DFT results

## 2H-GaN (thickness 16 µm, doping 4e15 cm⁻³)
PBE bands corrected to HSE06 with PBE electron-phonon scattering, in energy-diffusion and device equations results
reverse breakdown voltage V_BR: 2020 V